When the (0001) face of Fe₂O₃ (space group R3̄c, No. 167) (8.8 Å film) is calculated with PBEsol, the density of states within about 0.2 eV of the Fermi level is 0.767 states/eV per atom, the spin polarisation near the Fermi level is -96.36 % and the largest spin moment on one atom is 2.974 μB.
When the (112̄0) face of RhCo (space group R3̄m, No. 166) (6.5 Å film) is calculated with PBEsol, the density of states within about 0.2 eV of the Fermi level is 1.493 states/eV per atom, the spin polarisation near the Fermi level is -20.62 % and the largest spin moment on one atom is 1.942 μB.
When ordered Hf₀.₅Ti₀.₅Si (space group Pmc2₁, No. 26) is calculated with r²SCAN, the density of states within about 0.2 eV of the Fermi level is 0.257 states/eV per atom.
When TiSe (space group Pnma) is calculated with LDA, the density of states within about 0.2 eV of the Fermi level is 0.572 states/eV per atom.